Q: What does PBE0-D3(BJ) give for the gas-phase reaction AsH2(NHMe) → AsH2 + NHMe?
A: The As-N bond length to the leaving ligand in the reactant is 1.844 angstrom, the total Wiberg-Mayer bond index to the leaving ligand is 0.95, the inverse compliance constant of the breaking bond is 294 N/m, the Σq_Bader over the atoms of the leaving ligand, reactant state is -0.46 e and the unrelaxed electronic dissociation energy is 262 kJ mol⁻¹.

Q: What does PBE0-D3(BJ) give for the gas-phase reaction AsMe2(NH2) → AsMe2 + NH2?
A: The As-N bond length to the leaving ligand in the reactant is 1.856 angstrom, the total Wiberg-Mayer bond index to the leaving ligand is 0.93, the inverse compliance constant of the breaking bond is 279 N/m, the Σq_Bader over the atoms of the leaving ligand, reactant state is -0.50 e and the unrelaxed electronic dissociation energy is 299 kJ mol⁻¹.